Calculated properties

Ba2SrUO6 [R-3]
functional: DD-r2SCANH with spin-orbit coupling
calculated energy gap: 4.90 eV

Cu₂ZnI₄ [I4̄]
functional: r2SCAN+rVV10
crystal density: 5.50 g/cc
signed distance to the hull of all other phases (positive above): 12 meV atom⁻¹
atomization energy per atom: 2.64 eV per atom

Al₃O₃(BO₃) [P1̄]
functional: HSE
calculated energy gap: 7.00 eV

Mn2MoO4 [Fd-3m]
functional: r2SCAN+U
crystal density: 5.27 g/cc
signed distance to the hull of all other phases (positive above): 111 meV atom⁻¹